Calculated properties

PBEsol run on cubic HfRhCuAl(110) surface [F-43m], 4.4 Å thick layer finished: E_surf = 1.8 J/m2
HSE06 run on monoclinic PbSnSTe(010) surface [P2_1/m], 10.8 Å thick layer finished: E_surf = 0.3 J/m2
PBEsol run on AgAl [P4/nmm], (100) surface, 5.7 Å film finished: E_surf = 1.1 J/m2
PET-OMat-S (machine-learned potential) run on tetragonal Sc4PdAg3(110) surface [P4/mmm], 4.7 Å thick layer finished: E_surf = 1.0 J/m2
PET-OMat-S (machine-learned potential) run on rhombohedral MgYPt4Al2(11-20) surface [R-3m], 10.7 Å thick layer finished: E_surf = 1.3 J/m2
r²SCAN+D3(BJ)-ATM run on BaPdAgZn [R3m], (11-20) surface, 9.0 Å film finished: E_surf = 0.9 J/m2
LDA run on tetragonal Zr2TiNi(110) surface [P4mm], 6.5 Å thick layer (remark: doubtful: it includes the strain energy of another functional's geometry) finished: E_surf = 1.9 J/m2
r2SCAN run on rhombohedral BaNiGe2(11-20) surface [R-3m], 14.2 Å thick layer finished: E_surf = 0.7 J/m2
HSE06 run on tetragonal Cd2ZnSeTe2(100) surface [I-4m2], 11.0 Å thick layer finished: E_surf = 0.3 J/m2
MACE-MPA-0 (machine-learned potential) run on cubic TiVWMn(110) surface [F-43m], 6.4 Å thick layer finished: E_surf = 2.4 J/m2
Stillinger-Weber (force field) run on orthorhombic Cd5S2Te3(100) surface [Imm2], 8.8 Å thick layer finished: E_surf = 0.7 J/m2
r2SCAN run on tetragonal Y4ZnAl3(110) surface [P4/mmm], 12.4 Å thick layer finished: E_surf = 1.2 J/m2
PBEsol run on KSnF3 [R-3], (10-11) surface, 5.3 Å film finished: E_surf = 0.3 J/m2
r²SCAN+rVV10 run on Ni4Si [I4/m], (110) surface, 15.3 Å film finished: E_surf = 3.0 J/m2
HSE06 run on tetragonal NbFeNiGa(100) surface [I-4m2], 5.8 Å thick layer (remark: doubtful: it includes the strain energy of another functional's geometry) finished: E_surf = 2.7 J/m2
r2SCAN run on cubic NbCo2Ga(110) surface [Fm-3m], 8.3 Å thick layer (remark: doubtful) finished: E_surf = 2.5 J/m2
PBEsol run on tetragonal Sc5SbTe4(001) surface [I4/m], 8.7 Å thick layer finished: E_surf = 0.5 J/m2
PBEsol run on tetragonal Pb5S4Se(110) surface [I4/m], 13.3 Å thick layer finished: E_surf = 0.4 J/m2
HSE06 run on Fe2Pt3Ni [P4/mmm], (110) surface, 7.6 Å film (remark: doubtful: it includes the strain energy of another functional's geometry) finished: E_surf = 1.9 J/m2
PBEsol run on orthorhombic HfTiSi2O8(010) surface [Immm], 9.4 Å thick layer finished: E_surf = 1.1 J/m2
PBEsol run on monoclinic Ge3SSeTe(010) surface [Cm], 4.0 Å thick layer finished: E_surf = 0.3 J/m2
r2SCAN run on TaAgS2 [P63/mmc], (10-10) surface, 11.4 Å film finished: E_surf = 1.1 J/m2
PBEsol run on V3Mo2Cr4 [P-3m1], (10-10) surface, 14.4 Å film finished: E_surf = 3.6 J/m2
HISS run on Mg2RhSi [P63/mmc], (10-10) surface, 7.2 Å film (remark: doubtful: it includes the strain energy of another functional's geometry) finished: E_surf = 1.7 J/m2